Calculations on GaAs with Mg impurities at 10^18.3 cm⁻³, grown at 800 °C under conditions corresponding to 0.9 on a scale from anion-poor (0) to anion-rich (1) with HSE (33% exact exchange) defect calculations yield an acceptor transition level relative to the VBM of 0.0209 eV.
With DFT (PBEsol), we obtain for HfN on nitride planes Al·Al·Al·Al·Al·Al·Al·Al·Al·Al·Al·Al·Al on GaN at +0% strain, In in channel plane 4 (remark: planes in order from the GaN) a sheet electron density of 48.1 10¹²/cm², a buckling height of the least buckled nitride plane of 0.55 Å, a 2DEG depth of 7.23 Å and a subband energy separation of 0.960 eV.
Calculations on AcRh (space group Cmcm) with DFT (PBE) yield a ΔHf of -0.65 eV per atom.
Calculations on the (111) surface of δ-TaN (space group Fm-3m) with r2SCAN+rVV10 (remark: perhaps lowered by a distortion) yield a surface energy of 2.19 J/m^2.
With r2SCAN+rVV10, we obtain for PbMgI4 (space group P2/m) a ΔHf of -0.96 eV per atom.
With HSE06+D3, we obtain for Tl2CuGaO3 (space group Cm) a magnetic moment of 0.00 Bohr magnetons per atom.
Calculations on AcPt2Sn2 (space group C2/m) (no spin) with r2SCAN meta-GGA yield a volume of 23.7 Å^3/atom.
With r2SCAN+rVV10, we obtain for LiPbIO6 (space group P312) a ρ of 7.19 g/cm3 and an atomization energy per atom of 3.50 eV per atom.
With r2SCAN+rVV10, we obtain for 3R-AgInO2 a magnetic moment of 0.00 Bohr magnetons per atom.
Calculations on Zn2HfTiN4 (space group Pm) with DD-RSH-CAM with spin-orbit coupling yield a theoretical bandgap energy of 2.88 eV.
With r2SCAN meta-GGA, we obtain for HfPd (space group Cmcm) a magnetic moment of 0.00 Bohr magnetons per atom.
With r2SCAN with independent particles and HSE06's gap, where absorption reaches 1 per μm, we obtain for Sr2AlNbO6 (space group Fm-3m) (gap: HSE06, wavelength: 589, thickness: 500) a photon energy at which the absorption coefficient reaches 1 μm⁻¹ of 4.74 eV.
With r2SCAN, we obtain for GaAs with Zn impurities at 10^17 cm⁻³, grown at 875 °C under conditions corresponding to 0.45 on a scale from anion-poor (0) to anion-rich (1) a log10 of the p-type carrier density in 1/cm³ of 16.98, a log₁₀ of the solubility C_sol in cm⁻³ of 20.62 and a supersaturation in energy terms of -1.49 eV.
Calculations on the Ta2SiAs2 (001) surface (space group I-4m2) with r2SCAN meta-GGA (remark: on (001), nearest to As and Ta) yield a r2SCAN H2(g) dissociative chemisorption barrier of 0.76 eV, a DFT-r2SCAN transition-state energy for bond cleavage in H2 of 0.76 eV and a r²SCAN co-adsorption energy of adjacent H2 fragments of -0.09 eV.
Calculations on GdHoAl6 (space group P-6m2) with r2SCAN meta-GGA yield a ΔHf of -0.46 eV per atom.
With PBEsol, we obtain for Si: silicon with 1 Cu and 2 H added, and 1 Si removed, in charge state −1, structure b56d58 an energy relative to the initial configuration of -1.97 eV.